Computed values

Q: What does PBEsol (partly with r2SCAN force constants) + T-matrix give for tantalum incorporated on the zinc sublattice (Ta_Zn) in ZnInGaO4 (indium gallium zinc oxide) (No. 160) (ordered structure, +3 charge state) (remark: not checked against measurements; the defect's scattering is probably a little low; a charged defect's resonance can depend on the cell's size; the real, disordered material conducts heat much less well)?
A: The lowest phonon resonance frequency (sharp or broad resonance) in the scattering phase shifts is 1.9 THz.

Task: estimate the r2SCAN ΔSCF result for a Zn atom (with a share of the trapped electrons; neighbours O at 1.97, 2.09 and 2.10 Å; nearest metal Zn at 2.43 Å; 1.48 Å from the defect) at an O vacancy with one H 2.6 Å away (charge -1; as H on metal; the missing O was bonded to 4 Zn; the metals nearest to the vacant site are Zn at 1.5 Å, Zn at 1.6 Å, Zn at 1.8 Å, Zn at 2.1 Å and Zn at 3.5 Å) in a-GaZnO (Ga:Zn = 1:2) (remark: not checked against measurements; a learned potential made the glass; metals trap two of the electrons, and in HSE06 such forms are almost never as stable as charge +1; without the cell's charged background, about 0.2 eV higher per unit of positive charge).
Answer: E_B(Zn 2p) − ⟨E_B(Zn 2p, defect-free film)⟩ 0.05 eV

Q: What does DD-r2SCAN give for Nb on Cd's site in zinc-blende CdTe (F-43m) (net spin 1 μB at charge +2 and 2 μB at charge +1) (remark: such barriers missed their lab check, and real ones can be far lower)?
A: The classical activation energy for electron capture at charge +2, from the CC diagram is 1.68 eV, the Marcus barrier for conduction-band electron capture by the +2 charge state is 1.78 eV, the classical hole-capture energy barrier from the crossing of the configuration-coordinate curves, initial charge +1 is 0.01 eV and the Marcus-theory energy barrier to hole capture, initial charge +1 is 0.01 eV.

Task: estimate the r²SCAN result for N on O's site next to Si on Al's site in theta-Al2O3 (C2/m) (charge 0, at a 4-fold site of O, Cs symmetry, local vibrational mode: the only one, shared by the defect's N and Si).
Answer: fraction of the mode's kinetic energy localized on the defect's N atom 0.62 and fraction of the mode's kinetic energy localized on the defect's Si atom 0.22

Task: estimate the BEEF-vdW on rescaled rev-vdW-DF2 geometries result for N outdiffusion at θ-CuAl2(001) (Al termination) (9.6 at./nm² of adsorbed N (7 per simulation cell), weakest-bound atom migrating from the deeper (2.15–5 Å) to the shallower (≤ 2.15 Å) subsurface region, most stable site in each, others as surface spectators) (remark: not checked against measurements; the layer reconstructs the surface, and other reconstructions may be lower; a whole plane shifted sideways, so it may depend on the slab's size; metastable, as a structure with another adatom moved lies lower; a lower minimum on the inner side makes the barrier from there higher; the saddle leads to a state with another adatom moved).
Answer: overall activation energy (no ZPE) 1.06 eV

Q: What does DD-PBE0 on HSE06 geometries give for magnesium incorporated on the boron sublattice (Mg_B) in h-boron nitride (in the +1 charge state with spin 1, roughly C_3v point symmetry, at the measured lattice) (remark: such values missed their lab check; not corrected for spin contamination)?
A: The electron spin dipole-dipole part of the fine-structure parameter D is 2036 MHz and the unsigned ZFS E value (electron spin dipolar term only) is 0.00 MHz.

Task: estimate the harmonic transition-state theory on RPBE//rev-vdW-DF2 result for the elementary step Ru(dmbd)(CO)3* → Ru(CH3C(CH2)C(CH2)CH2)(CO)3* + H* on NH-precovered Ru(10-15) (5.9 NH/nm²) (1.69 nm² cell, dmbd: 2,3-dimethylbutadiene) (remark: the barrier may be far too high, as the path may not begin at the reactant's lowest pose; the layer rearranges into a higher form than its reference, and a lower one may exist; the search may have missed a lower arrangement of the layer; may be too fast, as any rise to the separated fragments isn't counted; further bonds break past the saddle).
Answer: log10 of the unblocked reaction probability per gas-surface encounter at 300 °C (no blocking by the layer) -9.3

Q: What does rev-vdW-DF2 give for the elementary step CHCCHC* → CCHC* + CH* on Ir(111) at an O precoverage of 5.8 nm⁻² (surface cell area 1.03 nm²) (remark: this method missed its lab check on clean surfaces' barriers; the barrier may be too high, as the path starts above the reactants' lowest state; the layer rearranges into a higher form than its reference, and a lower one may exist)?
A: The reaction barrier measured from the adsorbed reactant is 1.66 eV and the reverse activation energy relative to the separately adsorbed products is 1.59 eV.

Q: What does r²SCAN give for interstitial C at the threading edge (a-type) dislocation in SiC (P63mc) (4H polytype, Burgers vector 1/3⟨11-20⟩, line along [0001], glide plane (1-100), lowest core structure found, one defect per 10.1 Å of line) (remark: this method missed its lab check in Si; may not be converged with the cell's size; a better reconstructed core would probably bind less; may include the metastable core's own relaxation)?
A: The dislocation binding energy for a Fermi level 0.69 eV above the valence band maximum, positive if attractive is 8.01 eV and the dislocation binding energy for a Fermi level 1.38 eV above the valence band maximum, positive if attractive is 8.37 eV.

Q: What does r²SCAN give for an extra Ir atom in amorphous La2Si2O7 (Fermi level at mid-gap) (remark: not checked against measurements; a learned potential made the glass)?
A: The most stable charge state is 1 e.

Q: What does HISS give for C_O-H complex near the a-SiO2/a-InGaZnO4 interface (in the amorphous InGaZnO4, 6.4 Å away from interface 2) (remark: one site in one model; one charge is only metastable; the glass itself may hold the carrier; includes a wider rearrangement of the stack; an unsure charge correction; its depth differs with its charge; the same calculation in HSE06 missed its lab check)?
A: The (+6/+5) charge transition level above the VBM of amorphous InGaZnO4 is -0.69 eV and the (+5/+3) charge transition level above the VBM of amorphous InGaZnO4 is 3.69 eV.

Task: estimate the DD-PBE0 result for interstitial H in non-crystalline In-La oxide of metal ratio In:La = 5:1 (averaged across sites, E_F at the CBM, relative to half the H2 energy) (remark: a learned potential made the glass; not checked against measurements).
Answer: ΔE_f (charge +1) -0.50 eV and defect formation energy ΔE_f(q = -1) with q = -1 limited to hydride geometries 0.89 eV